Simulation summary

[PBE0-D3(BJ)//ωB97X-D3(BJ)] electron-impact ion-pair formation from gas-phase NbF5(OH2) giving NbF4(OH2)⁺ and F⁻ (remark: not checked against measurements): thermodynamic threshold (T = 0 K) = 9.31 eV
[B2GP-PLYP-D3(BJ)//ωB97X-D3(BJ)] the gas-phase dissociative ionization e⁻ + Ru(allyl)2 → Ru(allyl) + allyl⁺ + 2 e⁻ (remark: not checked against measurements; a ground state's spin is unsure): thermodynamic threshold (T = 0 K) = 11.31 eV
[ωB97M-V//ωB97X-D3(BJ)] Cl-atom loss on electron ionization of gaseous TiCl3(OH) (products: TiCl2(OH)⁺ + Cl + 2 e⁻) (remark: not checked against measurements): thermodynamic threshold (T = 0 K) = 12.39 eV
[ωB97M-V//ωB97X-D3(BJ)] the gas-phase dissociative electron attachment e⁻ + CoMe → Co + CH3⁻ (remark: not checked against measurements; the double hybrid and the other functionals disagree): thermodynamic threshold (T = 0 K) = 2.56 eV
[ωB97M-V//ωB97X-D3(BJ)] the gas-phase dissociative ionization e⁻ + BHEt2 → BEt2⁺ + H + 2 e⁻ (remark: not checked against measurements): thermodynamic threshold (T = 0 K) = 10.19 eV
[r2SCAN-D4//ωB97X-D3(BJ)] the gas-phase dissociative ionization e⁻ + FeI(CO)2 → FeI(CO)⁺ + CO + 2 e⁻ (remark: not checked against measurements): thermodynamic threshold (T = 0 K) = 9.51 eV
[CCSD(T)//ωB97X-D3(BJ)] the gas-phase ion-pair formation e⁻ + ZnH(SiH3) → Zn(SiH3)⁺ + H⁻ + e⁻ (remark: not checked against measurements): thermodynamic threshold (T = 0 K) = 9.37 eV
[PBE0-D3(BJ)//ωB97X-D3(BJ)] gas-phase dissociative ionization e⁻ + TiCl3(OSiMe3) → TiCl3 + OSiMe3⁺ (rearranged) + 2 e⁻ (remark: not checked against measurements): thermodynamic threshold (T = 0 K) = 10.72 eV